Computed values

r²SCAN on PBEsol geometries run on WSi₂ in I4/mmm, random distribution of silicon vacancies, 5.8 defects per 100 lattice sites, i.e. 9% of the Si sublattice finished: approximate W share of the projected DOS at the Fermi level = 91 %, approximate Si share of the projected DOS at the Fermi level = 9 %
r²SCAN on PBEsol geometries run on Ni₅Al₃ in Cmmm, random distribution of nickel vacancies, 6.2 defects per 100 lattice sites, i.e. 10% of the Ni sublattice (remark: a cell changed shape, which a film might not allow) finished: approximate Al share of the projected DOS at the Fermi level = 6 %, approximate Ni share of the projected DOS at the Fermi level = 94 %
r²SCAN on PBEsol geometries run on Cu in Fm-3m, randomly placed Al atoms on Cu sites, 12.0 per 100 lattice sites finished: approximate Cu share of the projected DOS at the Fermi level = 95 %, approximate Al share of the projected DOS at the Fermi level = 5 %
r²SCAN on PBEsol geometries run on Al₃Sc in Pm3̄m, random distribution of interstitial carbon, 5.8 for every 100 atomic sites of the perfect crystal finished: approximate Sc share of the projected DOS at the Fermi level = 63 %, approximate Al share of the projected DOS at the Fermi level = 33 %, approximate C share of the projected DOS at the Fermi level = 5 %
r²SCAN on PBEsol geometries run on CoSi₂ in Fm3̄m, random distribution of interstitial carbon, concentration of 12.1 per 100 lattice sites, initially placed at the site identified by a DFT search (remark: the interstitials may not be on their most stable site; the lattice partly rebuilt itself on relaxing; some light atoms bonded to each other; not fully relaxed) finished: approximate Co share of the projected DOS at the Fermi level = 72 %, approximate Si share of the projected DOS at the Fermi level = 20 %, approximate C share of the projected DOS at the Fermi level = 8 %
r²SCAN on PBEsol geometries run on NiAl in Pm-3m, randomly placed interstitial N atoms, 11.8 per 100 lattice sites finished: approximate Ni share of the projected DOS at the Fermi level = 88 %, approximate Al share of the projected DOS at the Fermi level = 6 %, approximate N share of the projected DOS at the Fermi level = 6 %
r²SCAN on PBEsol geometries run on NbSi₂ in P6₂22, disorder due to antisite defects, LRO parameter 0.50, ordered = 1, random = 0 (remark: the lattice partly rebuilt itself on relaxing; not fully relaxed) finished: approximate Nb share of the projected DOS at the Fermi level = 79 %, approximate Si share of the projected DOS at the Fermi level = 21 %
r²SCAN on PBEsol geometries run on Ta₃₀Al₄₅N₂₅ in amorphous form, melted and then quenched (remark: a learned potential made the glass) finished: approximate Ta share of the PDOS at EF = 81 %, approximate Al share of the PDOS at EF = 11 %, approximate N share of the PDOS at EF = 8 %